Simulation summary

* YScSi3Ge3 (C2/m): GGA-PBEsol density of states within about 0.4 eV of the Fermi level 0.359 states/eV per atom, highest zone-centre vibration of the computed cell 419.2 cm⁻¹, energy of mixing from Y2Si3Ge3 and Sc2Si3Ge3 in the C2/m structure 16.67 meV/atom